Formula & System & Functional & Remark & Average bond distance between gold and ammine nitrogen [Å] & Average Au–OH bond length [Å] & Number of solute–outer water hydrogen bonds with the solute as donor & Total number of HBs accepted from the outer solvating waters \\
\hline
water-solvated [Au(NH$_3$)(OH)] complex & linear, spin multiplicity 1 & B3LYP-D4/C-PCM with 12 explicit outer waters & a structure keeps a stray imaginary mode & 2.054 & 2.037 & 2 & 3 \\